the H-Si(O)-O-Si-SH dimer configuration was studied in PBE, where its strain and steric energy penalty equals 0.78 eV per dimer and its ionization energy E_I equals 4.96 eV. Within r²SCAN, hexagonal Ca6IrPt2 (No. 189) is found to have a magnetic moment per atom of 0.00 μB/atom. Within r²SCAN, orthorhombic La2CuGaSi (No. 63) is found to have a V/N of 23.9 Å3/atom. rhombohedral Ba2Rh (No. 166) was studied in PBE, where its D_calc equals 4.88 g/cc, its atomisation energy per atom equals 3.34 eV/atom and its electronic density of states at the Fermi level N(E_F) equals 0.66 per eV per atom.